| compound | system | functional | remark | result |
|---|---|---|---|---|
| isolated slab with 5 metal-atom layers built from bulk antipolar Pbca ZrO₂ in the (100) orientation | indices defined for lattice constants 10.1, 5.3, 5.1 Å, nothing adsorbed | one-shot HSE06 on r2SCAN+rVV10 orbitals and geometries | not checked against measurements; it may have no barrier to the lower form; only metastable; the k-mesh can miss a band edge | electron affinity Eea of the termination with the higher vacuum energy, using the bulk conduction band edge 2.94 eV; bulk-based EA of the surface with the lower E_vac 2.87 eV |
| isolated slab with 2 metal-atom layers built from bulk antipolar Pbca HfO₂ in the (100) orientation | indices defined for lattice constants 10.0, 5.2, 5.0 Å, nothing adsorbed | r2SCAN+rVV10 | not checked against measurements; the k-mesh can miss a band edge | average bulk-based EA of the two surfaces 2.62 eV |
| m-Hf₀.₅Zr₀.₅O₂ (001) slab in vacuum (P21/c, 2 cation layers) | alternating Hf/Zr atomic layers, clean surfaces | one-shot HSE06 on r2SCAN+rVV10 orbitals and geometries | not checked against measurements; it may have no barrier to the lower form; only metastable; the k-mesh can miss a band edge | electron affinity Eea of the termination with the higher vacuum energy, using the bulk conduction band edge 2.61 eV; bulk-based EA of the surface with the lower E_vac 2.52 eV |